DFT results

Q: What does PBEsol give for hexagonal LaYAl6 (11-20) [P-6m2, no. 187] (9.6 Å thick film)?
A: The γ_surf is 1.31 J/m^2.

Task: estimate the LDA result for substitutional In on the Ga site (InGa) (site 3 of 3) in trigonal Ga3AlN3P [P3m1, no. 156] (1 of 12 replaced) (remark: doubtful: it includes the strain energy of another functional's geometry).
Answer: substitution energy 0.75 eV

Task: estimate the PBEsol result for a neutral Sc vacancy in ScGaAl2O6 [R3] (40-atom cell, from the pure elements).
Answer: defect formation energy 12.82 eV

Task: estimate the PBE result for MgCd2SeTe2 [P3m1].
Answer: a 4.541 Å and c lattice constant 11.13 Å